Calculated properties

VCuF6 in No. 148 by PBEsol (remark: doubtful) -> electron effective mass 1.40 mₑ
PtSnTiS6 in No. 146, (0001) biaxial strain, ε = +1% by TASK -> electron effective mass 1.39 mₑ
BiInCs2I6 in No. 146 by HSE06 -> electron effective mass 0.14 mₑ
C51H33Cl3O4S4 in P1, at 2 GPa by HSE06+D3 (remark: doubtful) -> electron effective mass 4.47 mₑ
Tl2PdF3Br in Amm2 by PBEsol -> electron effective mass 0.84 mₑ
C6H6Te6 in No. 14 by HSE06+D3(BJ) -> electron effective mass 2.03 mₑ
strontium tin oxide (SrSnO3) in No. 74, (100) biaxial strain, ε = +1% by mBJ -> electron effective mass 0.36 mₑ
BT2 (BaTi2O5) in No. 62, under uniaxial strain of +0.8% in the [010] direction by PBEsol -> electron effective mass 1.90 mₑ